formula  space group  method  result
Cd₃Zn₂Se₃TeS  Cm, no. 8  GLLB-SC  computed smallest direct gap 1.029 eV
Ti₄C₃Bi  R-3m, no. 166  PBEsol  formation energy -0.8 eV/atom